Within DFT (r2SCAN), the monoclinic Ga2OF4 (100) surface [P2_1/c, #14] is found to have a surface formation energy of 0.68 J m-2.
Within DFT (r2SCAN), the rhombohedral InScTeSe (11-20) surface [R3m, #160] is found to have a surface formation energy of 0.46 J m-2.
Within DFT (r2SCAN), the orthorhombic Ni4FeGd (130) surface [Cmmm, #65] is found to have a surface formation energy of 2.09 J m-2.
the orthorhombic Mn3MgLi2GeAs2 (001) surface [Cmme, #67] was studied in DFT (r2SCAN), where its surface formation energy equals 0.54 J m-2.
Within DFT (r2SCAN), the rock-salt CrN (001) surface is found to have a surface formation energy of 1.77 J m-2.
Within DFT (r2SCAN), the monoclinic Ga6Lu7RbSi2O24 (10-1) surface [C2, #5] is found to have a surface formation energy of 1.12 J m-2.
the hexagonal Bi3CuLa5 (10-12) surface [P6_3/mcm, #193] was studied in DFT (PBEsol), where its surface formation energy equals 0.87 J m-2.
Within DFT (r2SCAN), the spinel Al2CdO4 (311) surface [Fd-3m, #227] (remark: may be polar) is found to have a surface formation energy of 1.47 J m-2.
The (0001) surface of CaMgSn2O6 [R3] was studied in DFT (r2SCAN), where its surface formation energy equals 0.96 J m-2.
Within DFT (r2SCAN), the (0001) surface of Sc7B10S2 [P-6m2] is found to have a surface formation energy of 1.65 J m-2.
Within DFT (r2SCAN), the tetragonal Rh2Te (102) surface [I4/mmm, #139] is found to have a surface formation energy of 0.99 J m-2.
Within r2SCAN+rVV10, the orthorhombic TlCs2As3P4 (011) surface [Pnma, #62] is found to have a surface formation energy of 0.17 J m-2.
the trigonal ordered Ge0.5Si0.5N (20-21) surface [P3m1, #156] was studied in r2SCAN+rVV10, where its surface formation energy equals 0.97 J m-2.
the rhombohedral Ga3Be2BO8 (10-11) surface [R3, #146] was studied in DFT (r2SCAN), where its surface formation energy equals 1.52 J m-2.
Within r2SCAN+rVV10, the (101) surface of ZnCN2 [P42/mmc] is found to have a surface formation energy of 0.66 J m-2.
the tetragonal AlGe2As (100) surface [I-42d, #122] was studied in DFT (r2SCAN), where its surface formation energy equals 0.74 J m-2.
Within DFT (r2SCAN), the orthorhombic Al4AuSr (010) surface [Cmcm, #63] is found to have a surface formation energy of 0.92 J m-2.
the triclinic NOB2F7 (011) surface [P1, #1] was studied in r2SCAN+rVV10 (remark: perhaps lowered by a distortion), where its surface formation energy equals 0.20 J m-2.
Within DFT (r2SCAN), the orthorhombic Zr6ON2 (102) surface [Pnnm, #58] is found to have a surface formation energy of 2.02 J m-2.
The (103) surface of MgBe3Se4 [I-42m] was studied in r2SCAN+rVV10, where its surface formation energy equals 0.77 J m-2.
the tetragonal Mo3V2H (103) surface [I-4m2, #119] was studied in DFT (r2SCAN), where its surface formation energy equals 2.91 J m-2.
the hexagonal Sc3Si5 (10-10) surface [P-62m, #189] was studied in DFT (r2SCAN), where its surface formation energy equals 1.04 J m-2.
the orthorhombic IrSc2Ba3O9 (010) surface [Immm, #71] was studied in DFT (r2SCAN), where its surface formation energy equals 1.18 J m-2.
Within DFT (r2SCAN), the α-Sn4Ir (10-10) surface is found to have a surface formation energy of 0.84 J m-2.
Within DFT (r2SCAN), the monoclinic W2NdPrN6 (11-1) surface [Pc, #7] is found to have a surface formation energy of 1.58 J m-2.
the cubic AlNb6Sb (201) surface [Pm-3, #200] was studied in DFT (PBEsol), where its surface formation energy equals 2.20 J m-2.
the orthorhombic BF6P (021) surface [P2_12_12_1, #19] was studied in r2SCAN+rVV10 (remark: perhaps lowered by a distortion), where its surface formation energy equals 0.07 J m-2.
the tetragonal RhSrSi3 (112) surface [I4mm, #107] was studied in DFT (r2SCAN), where its surface formation energy equals 1.07 J m-2.
Within DFT (r2SCAN), the cubic Pd3CaO4 (110) surface [Pm-3n, #223] is found to have a surface formation energy of 1.78 J m-2.
Within DFT (r2SCAN), the (11-21) surface of Rh3GaBi2 [P-62m] is found to have a surface formation energy of 0.75 J m-2.
the hexagonal ordered Ge0.125Si0.875C (10-12) surface [P6_3mc, #186] was studied in DFT (r2SCAN) (remark: may be polar), where its surface formation energy equals 3.26 J m-2.
the orthorhombic SnTl2TeS2 (021) surface [Cmcm, #63] was studied in r2SCAN+rVV10, where its surface formation energy equals 0.28 J m-2.